| compound | symmetry | case | functional | remark | result |
|---|---|---|---|---|---|
| C | Fd-3m | Al on C's site next to Al on C's site, charge +1, spin 1/2, about Cs symmetry, nucleus: C with 4 C at 1.53 to 1.54 Å, 2.4 Å from the atom with the most spin, mean of 2 alike | PBEsol on HSE06 geometries | - | isotropic ¹³C hyperfine coupling a 11.3 MHz; axial ¹³C hyperfine coupling b (A∥ = a + 2b) 4.25 MHz; net spin on the atom (in its Voronoi cell) 0.029 electrons |
| a free-standing (-111) film of 6 cation layers cut from monoclinic (P21/c) ZrO2 | - | bare, doped with 1 Sr for Zr and 1 O vacancy per 44 Å² cell, dopants in the second cation layer | r2SCAN+rVV10 | not checked against measurements; includes a move of the O vacancy to the surface | mean change on doping in the bond vectors of cation layer 1 (counted from the face near the dopants) 0.82 Å; mean change on doping in the bond vectors of cation layer 2 (counted from the face near the dopants) 0.44 Å; mean change on doping in the bond vectors of cation layer 3 (counted from the face near the dopants) 0.13 Å; mean change on doping in the bond vectors of cation layer 4 (counted from the face near the dopants) 0.06 Å; mean change on doping in the bond vectors of cation layer 5 (counted from the face near the dopants) 0.03 Å; mean change on doping in the bond vectors of cation layer 6 (counted from the face near the dopants) 0.02 Å |